Computed values

LaScN2 [R3m, no. 160] | DFT-r2SCAN | formation energy: -1.7 eV per atom
MgSiN2 [Cm] | BEEF-vdW | formation energy: -1.0 eV per atom
ZrMn2S6 [P-3m1] | DFT-r2SCAN (remark: doubtful: it includes the strain energy of another functional's geometry) | formation energy: -1.1 eV per atom
B2PSb [P-4m2, no. 115] | RPA@r2SCAN | formation energy: 0.0 eV per atom
Se2S [C2] | RPA@r2SCAN | formation energy: 0.0 eV per atom
CaB2C2 [I4/mcm, no. 140] | DFT-r2SCAN | formation energy: -0.5 eV per atom
Zn3InGaS6 [R3m, no. 160] | MACE-MPA-0 (machine-learned potential) (remark: doubtful: the cells may differ in a second way, such as a distortion that only some of them made, so their differences needn't come from the stated change) | formation energy: -0.7 eV per atom
MgCd2As2 [P-3m1, no. 164] | DFT-HSE06 (remark: doubtful: it includes the strain energy of another functional's geometry) | formation energy: -0.3 eV per atom
Pd3Ni3Cu2AuIn3 [P-1] | SevenNet-0 (machine-learned potential) (remark: doubtful: it relaxed to a cell whose proportions differ from the given one's by over 8%) | formation energy: -0.2 eV per atom
LiAg3TiSe2S2 [Cmm2, no. 35] | DFT-r2SCAN | formation energy: -0.8 eV per atom
CaAu2AgZn2 [P-3m1, no. 164] | r2SCAN+SOC | formation energy: -0.5 eV per atom
SbAlPAs [Cc, no. 9] | MACE-MPA-0 (machine-learned potential) | formation energy: -0.1 eV per atom
Hf3TiCN3 [Amm2, no. 38] | DFT-r2SCAN | formation energy: -1.7 eV per atom
InScAl6N8 [P3m1] | PET-MAD-S 1.6 (machine-learned potential) | formation energy: -1.4 eV per atom
RbLi2F3 [Immm] | DFT-PBEsol | formation energy: -2.8 eV per atom
Na2TlGaSe6 [Cm, no. 8] | PET-OMat-S (machine-learned potential) | formation energy: -0.4 eV per atom
Ba3ZrSn2O9 [P-3m1, no. 164] | optB88-vdW (remark: doubtful: it includes the strain energy of another functional's geometry) | formation energy: -2.9 eV per atom
LiBiSSe [R3m, no. 160] | MS2 (remark: doubtful: it includes the strain energy of another functional's geometry) | formation energy: -0.8 eV per atom
CaCdO2 [R-3m, no. 166] | DFT-r2SCAN | formation energy: -2.3 eV per atom
Na2LiSb [P63/mmc] | DFT-PBEsol | formation energy: -0.5 eV per atom
Ca2PbCl6 [C2/m, no. 12] | r2SCAN+rVV10 | formation energy: -2.3 eV per atom
NaKSeO4 [I-4, no. 82] | DFT-r2SCAN | formation energy: -1.5 eV per atom
SnTiS2Se2 [P3m1, no. 156] | r2SCAN-L (remark: doubtful: it includes the strain energy of another functional's geometry) | formation energy: -0.9 eV per atom
Cd3SnSe4 [I-42m] | DFT-HSE06 | formation energy: -0.6 eV per atom